DFT results

We ran RPBE on rescaled r2SCAN geometries on one phosphorus atom captured by a single vacancy in Pd in Fm-3m (phosphorus with 8 Pd in its first coordination shell) (remark: not checked against measurements; run without spin, though r2SCAN would give the crystal moments) and found that its ZPE-uncorrected E_bind(P_i–vacancy) with attraction taken as positive is 0.70 eV and its P–vacancy binding energy (relative to interstitial P, positive for attraction, with r2SCAN ZPE correction) is 0.75 eV.